Computed values

crystal & space group & case & theory & remark & result \\
\hline
titanium tantalum selenide (Ti$_3$TaSe$_8$) & P$\bar{3}$m1, trigonal & - & HSE06 hybrid DFT & - & theoretical band gap 0.00 eV \\
palladium copper silicide (PdCu$_2$Si) & I4/mmm, tetragonal & - & PET-OMat-S (machine-learned potential) & - & volume 12.9 Å³/atom \\
Pu$_3$Cd intermetallic & P4mm, tetragonal & - & rev-vdW-DF2 & - & density of states within about 0.4 eV of the Fermi level 2.528 states/eV per atom; largest spin moment on one atom 4.270 μB \\
Mn$_2$CoGa intermetallic & P4/mmm, tetragonal & - & DFT (PBEsol) & - & lowest optical phonon at the zone centre (negative if imaginary) 118.8 cm⁻¹ \\
V$_3$Cr$_4$ intermetallic & R$\bar{3}$, rhombohedral & under uniaxial strain of -0.5% in the [0001] direction & DFT (PBEsol) & - & density of states within about 0.4 eV of the Fermi level 0.855 states/eV per atom; energy relative to the unstrained cell 0.181 meV/atom; uniaxial stress, positive in tension -0.873 GPa \\
MgRh$_6$Ni intermetallic & C2/m, monoclinic & - & DFT-LDA & doubtful: it includes the strain energy of another functional's geometry & energy of formation -0.07 eV/atom \\
Nb$_6$GeSb & Pm$\bar{3}$, cubic & - & DFT-LDA & - & volume 17.3 Å³/atom \\
Al$_3$BNP$_3$ & Cm, monoclinic & - & r2SCAN meta-GGA & - & lattice constant a 11.68 Å; lattice constant b 3.503 Å; lattice constant c 6.172 Å; density 2.646 g/cm³; mean distance to the nearest neighbour 1.986 Å; β of the conventional cell 99.04 ° \\
Ge$_3$S$_2$Te$_4$ & P3m1, trigonal & biaxial ε$_∥$ = -0.5%, (0001) plane & r2SCAN+rVV10 & - & density of states within about 0.2 eV of the Fermi level 0.630 states/eV per atom; energy relative to the unstrained cell 0.453 meV/atom; mean in-plane stress, positive in tension -0.554 GPa \\
Fe$_6$In$_2$SnPb$_3$ intermetallic & Imm2, orthorhombic & - & HSE06 hybrid DFT & not the ground state & density of states within about 0.4 eV of the Fermi level 0.344 states/eV per atom; spin polarisation near the Fermi level -13.99 %; largest spin moment on one atom 3.007 μB \\
ordered Mg$_{0.5}$Hg$_{0.25}$Zn$_{0.25}$S & Cm, monoclinic & biaxial ε$_∥$ = +3%, (010) plane & PET-OMat-S (machine-learned potential) & - & volume 24.0 Å³/atom \\
Sr4Rh2Au2CN & I4/mmm & - & r2SCAN meta-GGA & - & density of states within about 0.2 eV of the Fermi level 0.301 states/eV per atom; shear modulus (Hill average) 35.05 GPa; Young's modulus (Hill average) 90.25 GPa; elastic constant C11 96.90 GPa; elastic constant C12 45.68 GPa; elastic constant C13 30.45 GPa \\
lanthanum copper antimonide (La$_3$Cu$_3$Sb$_4$) & I$\bar{4}$3d, cubic & under 2 GPa & HSE06 hybrid DFT & - & theoretical smallest direct gap 0.639 eV; median energy of the optical transitions 2.517 eV \\
cadmium lead selenide (Cd$_3$Pb$_2$Se$_5$) & Imm2, orthorhombic & - & DFT (PBEsol) & - & volume 31.7 Å³/atom \\
Ag$_3$Cd$_2$PO$_6$ & C2/m, monoclinic & - & MACE-MPA-0 (machine-learned potential) & - & shear modulus (Hill average) 33.52 GPa; Young's modulus (Hill average) 91.53 GPa; Poisson's ratio (Hill average) 0.365; longitudinal speed of sound in a polycrystal 4.868 km/s; transverse speed of sound in a polycrystal 2.243 km/s; elastic Debye temperature 311.9 K \\
HfTiTa2Si4 & Pmmm & on the lattice of HfTiV2Si4 & r2SCAN meta-GGA & - & mean distance to the nearest neighbour 2.562 Å; mean distance from the Ta site to its 12 nearest neighbours 2.741 Å \\